Calculated properties

SiB2O5 in C2; HSE06 hybrid DFT; net moment 0.00 μB/atom
BP in P63mc; HSE06 hybrid DFT; net moment 0.00 μB/atom
FeCaF5 in P21/c; r2SCAN+U; net moment 0.00 μB/atom
mercury indium selenide in I-42m; r2SCAN meta-GGA; net moment 0.00 μB/atom
WNbC2 in P-6m2; r2SCAN meta-GGA (remark: the magnetic order is undecided); net moment 0.10 μB/atom
CoFe5B2 in I-4m2; r2SCAN meta-GGA; net moment 1.82 μB/atom
ScTb2Se3 in P-3m1; r2SCAN meta-GGA (remark: 4f moments left out); net moment 0.00 μB/atom
Cu3SrO4 in Pm-3n; HSE06 hybrid DFT; net moment 0.00 μB/atom